Calculations on the (Oᵢ–Zr_Si) defect complex in α-quartz SiO₂ (total magnetic moment 2 μB for q = +2 and 1 μB for q = +1) with r²SCAN (remark: it has rearranged away from the named sites) yield a configuration-coordinate difference ΔQ between the q = +2 and q = +1 equilibrium geometries of 7.99 amu^½ Å and a maximum atomic displacement between charge states +2 and +1 of 1.07 Å.

With harmonic transition-state theory on r2SCAN+rVV10//rev-vdW-DF2, we obtain for CH₃NHCH* → CH₃NHC* + H* on Co/Si-terminated CoSi₂(110) (remark: the same calculation in rev-vdW-DF2 missed its lab check on barriers) a log₁₀ of the forward rate constant k_f (s⁻¹) at 200 °C of 4.9, a log₁₀ of the forward rate constant k_f (s⁻¹) at 300 °C of 6.5, a log₁₀ of the forward rate constant k_f (s⁻¹) at 400 °C of 7.6 and a log10 of the reverse reaction rate per site in s⁻¹ at unit coverages and 300 °C of 8.3.